Simulation summary

[Boltzmann equation in r2SCAN+U, with Sb's mass set to 50] CrO₆SbTi in P4₂nm, No. 102, temperature: 300, mass of: Sb, mass: 50.0 (remark: without scattering by spins): lattice thermal conductivity along b at 300 K by the Boltzmann equation in r2SCAN+U, with one element's mass changed = 23.73 W/(m K), lattice thermal conductivity along c at 300 K by the Boltzmann equation in r2SCAN+U, with one element's mass changed = 30.47 W/(m K)
[Boltzmann equation in r2SCAN+U, with La's mass set to 209] LaMnGaO5 in Pbam, temperature: 300, mass of: La, mass: 209.0 (remark: without scattering by spins): lattice thermal conductivity along b at 300 K by the Boltzmann equation in r2SCAN+U, with one element's mass changed = 12.37 W/(m K), lattice thermal conductivity along c at 300 K by the Boltzmann equation in r2SCAN+U, with one element's mass changed = 12.23 W/(m K)